Sc$_6$In$_4$GaSn [I4/mmm] by r2SCAN+D3(BJ)-ATM+SOC -> formation energy from the elements -0.59 eV per atom